CuNi₂Ir₃ (space group P3m1, trigonal), in the Co₃Ni₂Cu lattice
functional: PBEsol
mean nearest-neighbour distance: 2.405 Å
mean distance between the iridium site and the 12 closest atoms: 2.486 Å

AlFeRu₂ (space group Fm3̄m, cubic), uudd state
functional: PBEsol
mean nearest-neighbour distance: 2.554 Å

PbSn₃Ag₂ (space group Pn3̄m, cubic), in the Cu₂Sn₃Pb lattice
functional: r2SCAN
mean nearest-neighbour distance: 2.814 Å
mean distance between the silver site and the 8 closest atoms: 2.814 Å

Mo3Co4Ni5 (space group P4/mmm), -2.25% uniaxial strain along [110], other dimensions held
functional: r2SCAN
mean nearest-neighbour distance: 2.458 Å
shortest Ni–neighbor distance in the first coordination shell: 2.458 Å
largest Ni–ligand distance in the first coordination shell: 2.579 Å